DFT results

tetragonal PbZr$_{0.5}$Ti$_{0.5}$O$_3$(001) thin film (space group P4mm) with rhodium (001) top and bottom electrodes shorted together, 16 cation planes thick, ending in (Zr,Ti)O2 below and PbO above, ordered alloy, fcc Rh strained to fit the film, single domain, polarized away from the top interface, at the interface that the polarization points away from; r²SCAN+rVV10 (remark: not checked against measurements; the electrode is strained by up to 6.0%; an interface reacted); areal density of contacts from the film's O to the electrode's Rh: 15.7 per nm²; shortest length of contacts from the film's O to the electrode's Rh: 1.97 Å; mean length of contacts from the film's O to the electrode's Rh: 2.14 Å; areal density of contacts from the film's Pb to the electrode's Rh: 12.6 per nm²; shortest length of contacts from the film's Pb to the electrode's Rh: 2.96 Å; mean length of contacts from the film's Pb to the electrode's Rh: 3.01 Å